Within rev-vdW-DF2, Co$_{2}$GaGe in Fm-3m is found to have a mean density of states in a window of roughly ±0.2 eV centred on E$_{F}$ of 0.420 states/eV per atom, an average electron speed at the Fermi level of 4.476 10⁵ m/s, a spin polarization near the Fermi level of 25.56 % and a largest single-site spin moment (m$_{max}$) of 0.638 μB.
Within HSE06, MgZr in P-3m1 is found to have a mean density of states in a window of roughly ±0.2 eV centred on E$_{F}$ of 0.498 states/eV per atom.